Calculated properties

crystal	space group	case	method	remark	lowest principal value of the elastic dipole tensor for q = +1, EF = E_VBM (positive = expansive) [eV]	elastic dipole P_mid (intermediate eigenvalue, positive for outward expansion of the crystal), charge +1, EF = VBM [eV]	largest eigenvalue of the defect force-dipole tensor at charge +1, with the Fermi level at the valence band edge (positive when the defect expands the lattice) [eV]
4H-SiC	P63mc	Ti on Si's site next to a vacancy of C, in its lowest form at each charge	DD-r²SCAN	not checked against measurements	-2.2	-1.0	7.9